First-principles data

bare Cu(111), surface Cu atom (bonded to 9 Cu, and to I of the adsorbate; level with the adsorbate-free surface's top heavy atom; one of 9 alike) beside reacted SiI4 (split into ISi (on Cu) and 3 × I (on Cu)), coverage 1.14 per nm² / RPBE ΔSCF on r2SCAN+rVV10 geometries (remark: its lab check passed, but had no case like this; other products may be lower) / EB(Cu 2p3/2) (EF = 0, calibrated to one experimental line): 932.70 eV / Cu 2p3/2 binding energy shift relative to the substrate peak: -0.11 eV